Simulation summary

compound  space group  method  result
Pt$_{2}$Zn$_{3}$Zr$_{2}$  C2/m  DFT (r2SCAN)  plasma energy ħω_p 4.31 eV; root-mean-square Fermi velocity 5.13 ×10⁵ m/s; λ × ρ$_{0}$ 14.8 ×10⁻¹⁶ Ω m²; lowest plasma frequency ω$_{p}$ 3.70 eV; maximum Drude plasma frequency 4.99 eV; resistivity × MFP along the best axis 12.2 ×10⁻¹⁶ Ω m²
Ca$_{3}$Mg$_{4}$Sc  P4/mmm  DFT (r2SCAN)  plasma energy ħω_p 4.44 eV; root-mean-square Fermi velocity 5.40 ×10⁵ m/s; λ × ρ$_{0}$ 14.3 ×10⁻¹⁶ Ω m²; lowest plasma frequency ω$_{p}$ 4.28 eV; maximum Drude plasma frequency 4.52 eV; resistivity × MFP along the best axis 14.0 ×10⁻¹⁶ Ω m²
Mn2PaSi2C  P4/mmm, tetragonal  DFT (r2SCAN)  plasma energy ħω_p 2.59 eV; root-mean-square Fermi velocity 2.43 ×10⁵ m/s; λ × ρ$_{0}$ 19.8 ×10⁻¹⁶ Ω m²; lowest plasma frequency ω$_{p}$ 2.34 eV; maximum Drude plasma frequency 3.04 eV; resistivity × MFP along the best axis 15.1 ×10⁻¹⁶ Ω m²
Pd$_{8}$V$_{2}$Zn  C2/m  DFT (r2SCAN)  plasma energy ħω_p 2.32 eV; root-mean-square Fermi velocity 2.07 ×10⁵ m/s; λ × ρ$_{0}$ 20.9 ×10⁻¹⁶ Ω m²; lowest plasma frequency ω$_{p}$ 2.09 eV; maximum Drude plasma frequency 2.49 eV; resistivity × MFP along the best axis 19.0 ×10⁻¹⁶ Ω m²
AuInNiSc  F-43m  DFT (r2SCAN)  plasma energy ħω_p 5.53 eV; root-mean-square Fermi velocity 6.04 ×10⁵ m/s; λ × ρ$_{0}$ 9.99 ×10⁻¹⁶ Ω m²
Sc5Mg5Ag2  C2/m  DFT (r2SCAN)  plasma energy ħω_p 2.94 eV; root-mean-square Fermi velocity 2.95 ×10⁵ m/s; λ × ρ$_{0}$ 19.0 ×10⁻¹⁶ Ω m²; lowest plasma frequency ω$_{p}$ 2.83 eV; maximum Drude plasma frequency 3.12 eV; resistivity × MFP along the best axis 17.8 ×10⁻¹⁶ Ω m²
Ca$_{3}$N$_{2}$Si$_{2}$  P2$_{1}$/m  DFT (r2SCAN)  plasma energy ħω_p 2.52 eV; root-mean-square Fermi velocity 5.78 ×10⁵ m/s; λ × ρ$_{0}$ 44.6 ×10⁻¹⁶ Ω m²; lowest plasma frequency ω$_{p}$ 0.60 eV; maximum Drude plasma frequency 4.27 eV; resistivity × MFP along the best axis 15.6 ×10⁻¹⁶ Ω m²
Cu$_{4}$ScZn$_{2}$  I4/mmm  DFT (r2SCAN)  plasma energy ħω_p 5.58 eV; root-mean-square Fermi velocity 5.61 ×10⁵ m/s; λ × ρ$_{0}$ 9.70 ×10⁻¹⁶ Ω m²; lowest plasma frequency ω$_{p}$ 5.29 eV; maximum Drude plasma frequency 5.72 eV; resistivity × MFP along the best axis 9.24 ×10⁻¹⁶ Ω m²
Ba3AgBi2O9  P-3m1  DFT (r2SCAN)  plasma energy ħω_p 2.52 eV; root-mean-square Fermi velocity 3.62 ×10⁵ m/s; λ × ρ$_{0}$ 31.5 ×10⁻¹⁶ Ω m²; lowest plasma frequency ω$_{p}$ 1.97 eV; maximum Drude plasma frequency 2.75 eV; resistivity × MFP along the best axis 26.5 ×10⁻¹⁶ Ω m²
Ca4Ga3Ge  Pmm2  DFT (r2SCAN)  plasma energy ħω_p 2.98 eV; root-mean-square Fermi velocity 4.22 ×10⁵ m/s; λ × ρ$_{0}$ 25.0 ×10⁻¹⁶ Ω m²; lowest plasma frequency ω$_{p}$ 1.87 eV; maximum Drude plasma frequency 3.81 eV; resistivity × MFP along the best axis 17.6 ×10⁻¹⁶ Ω m²
Ag$_{2}$AlAu$_{4}$Sr$_{2}$  I4/mmm  DFT (r2SCAN)  plasma energy ħω_p 5.84 eV; root-mean-square Fermi velocity 9.40 ×10⁵ m/s; λ × ρ$_{0}$ 14.2 ×10⁻¹⁶ Ω m²; lowest plasma frequency ω$_{p}$ 5.40 eV; maximum Drude plasma frequency 6.05 eV; resistivity × MFP along the best axis 13.6 ×10⁻¹⁶ Ω m²
Au$_{9}$BiCa$_{2}$  R-3m  DFT (r2SCAN)  plasma energy ħω_p 3.78 eV; root-mean-square Fermi velocity 6.80 ×10⁵ m/s; λ × ρ$_{0}$ 24.4 ×10⁻¹⁶ Ω m²; lowest plasma frequency ω$_{p}$ 3.35 eV; maximum Drude plasma frequency 4.52 eV; resistivity × MFP along the best axis 18.0 ×10⁻¹⁶ Ω m²